Computed values

[GFN1-xTB (tight binding)] wurtzite CSi, started as wurtzite: total energy with respect to the R3m structure = 30.21 meV atom⁻¹
[PW91+U] zinc-blende SZn (remark: doubtful: it includes the strain energy of another functional's geometry): total energy with respect to the R3m structure = -1.03 meV atom⁻¹
[WC] S₂W (Pa3̄) (remark: doubtful: it includes the strain energy of another functional's geometry): total energy with respect to the R3m structure = 658.6 meV atom⁻¹
[PET-OMat-S (machine-learned potential)] rock-salt InSe (Fm3̄m) (remark: doubtful: it includes the strain energy of another functional's geometry): total energy with respect to the R3m structure = 85.51 meV atom⁻¹
[LDA] tetragonal perovskite BaO₃Ti: total energy with respect to the R3m structure = 0.57 meV atom⁻¹
[PBE] ordered Cd₀.₅Zn₀.₅S (P4̄m2): total energy with respect to the R3m structure = -14.50 meV atom⁻¹
[rev-vdW-DF2] GeS₄Sb₂ (I4̄m2): total energy with respect to the R3m structure = 54.45 meV atom⁻¹
[LDA] GeTe (P6₃mc) (remark: doubtful: it includes the strain energy of another functional's geometry): total energy with respect to the R3m structure = 181.6 meV atom⁻¹
[PBEsol] zinc-blende Sn₀.₅Ge₀.₅: total energy with respect to the R3m structure = -59.15 meV atom⁻¹
[PBEsol] O₃SrTi (P4mm): total energy with respect to the R3m structure = 0.02 meV atom⁻¹
[PET-MAD-S 1.6 (machine-learned potential)] InTe (P6₃/mmc) (remark: doubtful: it includes the strain energy of another functional's geometry): total energy with respect to the R3m structure = 136.1 meV atom⁻¹
[LDA] AgLiO (I4/mmm), started as I-4m2 (remark: doubtful: it includes the strain energy of another functional's geometry): total energy with respect to the R3m structure = -200.2 meV atom⁻¹
[PBE] AsBi (P6₃/mmc): total energy with respect to the R3m structure = 108.1 meV atom⁻¹
[r²SCAN] GeN₂Zn (P2₁/c) (remark: doubtful: it includes the strain energy of another functional's geometry): total energy with respect to the R3m structure = -119.0 meV atom⁻¹
[PBE] spinel MgGa2O4 (Fd-3m) (remark: doubtful: it includes the strain energy of another functional's geometry): total energy with respect to the R3m structure = -31.43 meV atom⁻¹
[PBE] GeSe (F4̄3m): total energy with respect to the R3m structure = 246.0 meV atom⁻¹